First-principles data

KZn(HPO4)(H2PO4)·H2O (space group P-1, triclinic) / r2SCAN+rVV10 / shear modulus 15 GPa / Young's modulus 39 GPa
ScPt2In2 (space group Pmmn, orthorhombic) / r2SCAN+rVV10 / shear modulus 38 GPa / Young's modulus 105 GPa
W6Mo (space group R-3) / r2SCAN meta-GGA / shear modulus 157 GPa / Young's modulus 403 GPa
LaCuSn (space group P63/mmc, hexagonal) / r2SCAN meta-GGA / shear modulus 43 GPa / Young's modulus 108 GPa
Zr2NiGa8 (space group P4/mmm, tetragonal) / r2SCAN meta-GGA / shear modulus 44 GPa / Young's modulus 115 GPa
Y7In3N2 (space group I4/mmm, tetragonal) / r2SCAN+rVV10 / shear modulus 48 GPa / Young's modulus 120 GPa
Pt31WS32 (space group Imm2, orthorhombic) / r2SCAN meta-GGA / shear modulus 34 GPa / Young's modulus 95 GPa
ReSi7O16 (space group P1, triclinic) / r2SCAN meta-GGA / shear modulus 32 GPa / Young's modulus 63 GPa
Mg2BN2Br (space group C2/c, monoclinic) / r2SCAN meta-GGA / shear modulus 31 GPa / Young's modulus 82 GPa
Bi3V16O32 (space group P1, triclinic) / r2SCAN+U / shear modulus 64 GPa / Young's modulus 169 GPa
BiSc2I2 (space group R-3m, rhombohedral) / r2SCAN+D4 / shear modulus 14 GPa / Young's modulus 35 GPa
Sc2GaAs (space group Cmcm, orthorhombic) / r2SCAN+rVV10 / shear modulus 54 GPa / Young's modulus 134 GPa
pyrite-type ruthenium diselenide / r2SCAN+rVV10 / shear modulus 106 GPa / Young's modulus 259 GPa
CaNi3 (space group R-3m, rhombohedral) / DFT-LDA / shear modulus 61 GPa / Young's modulus 160 GPa
DyMg2Cr3S8 (space group R-3m, rhombohedral) / r2SCAN+rVV10 / shear modulus 31 GPa / Young's modulus 81 GPa
YZrGa3 (space group Cmcm, orthorhombic) / r2SCAN meta-GGA / shear modulus 40 GPa / Young's modulus 104 GPa
NdCoSi2 (space group Cmcm, orthorhombic) / r2SCAN meta-GGA / shear modulus 68 GPa / Young's modulus 172 GPa
PuPS4 (space group P-1, triclinic) / r2SCAN+rVV10 / shear modulus 11 GPa / Young's modulus 28 GPa
double perovskite Ba2HoSbO6 / r2SCAN+rVV10 / shear modulus 93 GPa / Young's modulus 232 GPa
Ca7ZnV8O16 (space group C2/m) / r2SCAN meta-GGA / shear modulus 93 GPa / Young's modulus 232 GPa
tantalum oxide nitride (space group I41md, tetragonal) / r2SCAN meta-GGA / shear modulus 73 GPa / Young's modulus 198 GPa
Ti3IrO (space group Cmcm) / r2SCAN meta-GGA / shear modulus 95 GPa / Young's modulus 248 GPa
CuBe2GaTe4 (space group I-42m, tetragonal) / r2SCAN meta-GGA / shear modulus 34 GPa / Young's modulus 86 GPa
Dy2Cu2Sn (space group P4/mbm) / r2SCAN meta-GGA / shear modulus 38 GPa / Young's modulus 100 GPa